Zr2MoRh [Fm-3m] / LAK (remark: doubtful) / mean density of states in a window of roughly ±0.4 eV centred on EF: 0.786 states/eV per atom
tetragonal Sr2RuRhSi2 [P-4m2], Ge substituting for Si (Ge(Si)), 25% Ge / HSE06 (remark: doubtful: it relaxed to a cell whose proportions differ from the given one's by over 8%) / mean density of states in a window of roughly ±0.4 eV centred on EF: 0.453 states/eV per atom